[r²SCAN ΔSCF on r²SCAN+rVV10 geometries] pristine wurtzite ZnO(10-10), Si atom (in Cl2Si; bonded to 2 Cl, and to 2 O of the surface) of the adsorbed product of the step SiCl3* → SiCl2* + Cl* (earlier: Si2Cl6 dissociates at its bond to SiCl3; SiCl3 = trichlorosilyl), adsorbate coverage of 0.75 per nm² (remark: not checked against measurements; the product may have lower forms): Si 2p3/2 binding energy shift relative to Si bonded to 3 Cl and Si in gas-phase Si2Cl6 = -1.13 eV, Si 2p3/2 chemical shift in the initial-state approximation, referenced to silicon bonded to 3 Cl and one Si in the free Si2Cl6 molecule = -0.40 eV, Si 2p3/2 BE shift due to final-state effects (ref. Si bound to 3 Cl and Si in Si2Cl6 vapour) = -0.73 eV
[HSE06-D3(BJ)//r²SCAN+rVV10] α-PdCl2(110), ligand transfer Cl* + Hacac → acac* + HCl, which hands acac to a top Pd atom (originally bonded to 4 Cl), 1.55 nm² cell (remark: not checked against measurements; the product has a lower form): reaction energy from the separated reactants to the separated products = 2.19 eV, desorption energy of the volatile product = 0.03 eV
[PBEsol on HSE06 geometries] alpha-quartz SiO2 (P3221), As on Si's site next to S on O's site, charge 0, spin 1/2, about C1 symmetry, nucleus: O with 1 Si at 1.63 Å and 1 As at 1.79 Å, 4.02 Å from the atom with the most spin: ¹⁷O isotropic hyperfine coupling constant = -88.8 MHz, ¹⁷O anisotropic HFCC A_aniso (A∥ = A_iso + 2A_aniso) = -30.1 MHz, electric quadrupole interaction constant eQV_zz/h of O-17 = -5.85 MHz, spin density integrated over the atom's Voronoi cell = 0.179 electrons
[RPBE//rev-vdW-DF2] adlayer of ZrCp on Al-terminated D023-ZrAl3(110), surface cell area 1.47 nm² (remark: not checked against measurements): mean formation energy per adsorbate at 0.7 per nm², against Zr(s), CH4(g) and H2(g) = 4.44 eV, mean formation energy per adsorbate at 1.4 per nm², against Zr(s), CH4(g) and H2(g) = 4.48 eV, mean formation energy per adsorbate at 2.0 per nm², against Zr(s), CH4(g) and H2(g) = 4.59 eV, mean formation energy per adsorbate at 2.7 per nm², against Zr(s), CH4(g) and H2(g) = 4.76 eV, mean formation energy per adsorbate at 3.4 per nm², against Zr(s), CH4(g) and H2(g) = 5.18 eV, mean formation energy per adsorbate at 4.1 per nm², against Zr(s), CH4(g) and H2(g) = 5.59 eV
[PW6B95-D3(BJ)//ωB97X-D3(BJ)] gas-phase PtCl2(CO)2 + Al(C2H5)3 ligand-exchange product complex before dissociation into Pt(C2H5)Cl(CO)2 and Al(C2H5)2Cl, S = 0 (remark: not checked against measurements; a run didn't converge): enthalpy minus the summed enthalpies of the isolated reactants, all at 298 K = -201.6 kJ mol⁻¹
[harmonic transition-state theory on r²SCAN+rVV10//rev-vdW-DF2] H-transfer step from adsorbed CH3C(CH)OH to the Ir(100) surface, CH3C(CH)OH* → CH3C(CH)O* + H* (remark: the same calculation in rev-vdW-DF2 missed its lab check on barriers): log10 k_fwd (s⁻¹) at 200 °C = 10.0, log10 k_fwd (s⁻¹) at 300 °C = 10.6, log10 k_fwd (s⁻¹) at 400 °C = 11.0, log10 k_b (s⁻¹ per site, unit coverages) at 300 °C = 1.7
[GGA-PBEsol] monoclinic HfO2 (P21/c), Hf-site As (As(Hf)), net charge +1 e: smallest eigenvalue of the on-site force-constant matrix of As = 22.4 eV/Å², As self-force constant in the principal direction of intermediate stiffness = 26.7 eV/Å², largest eigenvalue of the on-site force-constant matrix of As = 30.3 eV/Å²
[RPBE//rev-vdW-DF2] SiH3N(CH3)2* on acac-precovered NiSi(111) (mixed Ni–Si termination, 1.9 acac ligands/nm²), 1.54 nm² cell, acac: acetylacetonate (remark: the same calculation in rev-vdW-DF2 missed its lab check on clean surfaces; an adsorbed state may be short-lived): E_ads (negative if bound) = 0.45 eV
[HSE06 on r²SCAN geometries] amorphous Ga-Zn oxide (Ga:Zn = 1:1), H atom (neighbours Zn at 1.66 Å (which has 4 O), Zn at 1.69 Å (4 O); nearest O at 2.58 and 2.69 Å) at interstitial H (charge -1; as H on metal; nearest metals Zn at 1.7 Å, Zn at 1.7 Å, Ga at 3.1 Å, Ga at 3.2 Å and Ga at 3.4 Å) (remark: such values missed their lab check, which had only other elements; a learned potential made the glass; usually not the lowest form at this charge): ²H quadrupole coupling constant C_Q = 0.084 MHz, EFG asymmetry parameter η = 0.16
[G0W0@ωB97X-D3(BJ)//ωB97X-D3(BJ)] gaseous Al(EtCp), name: (ethylcyclopentadienyl)aluminium (remark: not checked against measurements): binding energy of occupied level 2, counted from the highest, with levels of like energy grouped = 9.0 eV, binding energy of occupied level 3, counted from the highest, with levels of like energy grouped = 9.2 eV, binding energy of occupied level 4, counted from the highest, with levels of like energy grouped = 12.4 eV, binding energy of occupied level 5, counted from the highest, with levels of like energy grouped = 12.9 eV, binding energy of occupied level 6, counted from the highest, with levels of like energy grouped = 13.4 eV, binding energy of occupied level 7, counted from the highest, with levels of like energy grouped = 13.9 eV
[r²SCAN+rVV10] CuCl(110), reaction Cu* + Cl* + NMe3(g) → Cu vacancy + CuCl(NMe3)(g) at a top Cu atom (originally bonded to 3 Cl), 1.60 nm² cell (remark: not checked against measurements; the whole slab distorted, so it may not be the real surface): net reaction energy per atom removed = 0.87 eV
[harmonic transition-state theory on r²SCAN+rVV10//rev-vdW-DF2] Ta(CH3)3Cl2* → Ta(CH3)3Cl* + Cl* on H-precovered, Al-terminated Al3Ta(110) (17.2 H/nm²), surface cell area 1.4 nm² (remark: the same calculation in rev-vdW-DF2 missed its lab check on clean surfaces' barriers; the surface itself rearranges; the layer rearranges into a higher form than its reference, and a lower one may exist; the barrier may be too high, as the path starts above the reactants' lowest state; the search may have missed a lower arrangement of the layer; may include a further rebuilding of the surface; may be too fast, as any rise to the separated fragments isn't counted): log10 k_fwd (s⁻¹) at 200 °C = 2.4, log10 k_fwd (s⁻¹) at 300 °C = 4.3, log10 k_fwd (s⁻¹) at 400 °C = 5.6
[r²SCAN+rVV10] vacant O site near the amorphous Al2O3/monolayer MoS2 interface, at a depth of 6.2 Å in amorphous Al2O3 from interface 1, 3-fold coordinated by Al (remark: one site in one model; shallow levels aren't counted; a nearby site is lower; a lower state of another sort isn't counted; includes a wider rearrangement of the stack; a lower structure may be missing): stable charge state across the band gap of monolayer MoS2 = 2 e
[HSE06 on r²SCAN geometries] amorphous oxide with a metal composition of In:Ga:Zn = 3:1:2, H atom (of a hydroxyl; nearest O at 0.979 and 2.03 Å; its O has In at 2.25 Å (which has 5 O), In at 2.27 Å (5 O), In at 2.51 Å (7 O)) at interstitial H (charge +1; as a hydroxyl; nearest metals Zn at 2.5 Å, In at 2.5 Å, In at 2.8 Å, In at 2.9 Å and Ga at 2.9 Å) (remark: such values missed their lab check, which had only other elements; a learned potential made the glass): ²H quadrupole coupling constant C_Q = 0.260 MHz, EFG asymmetry parameter η = 0.05
[LAK ΔSCF on r²SCAN geometries] amorphous oxide of In and Zn in the atomic ratio 1:2, O atom (neighbours Zn at 2.00 Å (which has 4 O), Zn at 2.01 Å (4 O), Zn at 2.06 Å (4 O), In at 2.06 Å (4 O); 2.26 Å from the defect) at an O vacancy (charge +2; the missing O was bonded to 2 In and 2 Zn; nearest metals Zn at 2.2 Å, In at 2.5 Å, In at 2.6 Å, Zn at 2.7 Å and Zn at 3.1 Å) (remark: not checked against measurements; a learned potential made the glass; without the cell's charged background, about 0.2 eV higher per unit of positive charge): O 1s XPS binding energy shift vs. the mean over O atoms in the defect-free film = 0.65 eV
[r²SCAN on r²SCAN+rVV10 geometries] adsorbate-free cubic-phase TaN(100) with structural distortion, W atom (in C12H30N4W; bonded to 4 N, and to N of the surface) of reacted W(NtBu)2(NMe2)2 (split into C10H24N3W (on N and Ta) and C2H6N (on Ta)), adsorbate coverage of 0.65 per nm² (remark: the thin slab distorts; the surface is metastable, as it has a lower form; other products may be lower): W Bader charge (ground state) = 1.60 e, Bader charge on core-ionised W, counting the hole's positive charge = 1.24 e, adsorbate Bader electron gain in the core-hole state (overstates charge transfer) = 1.07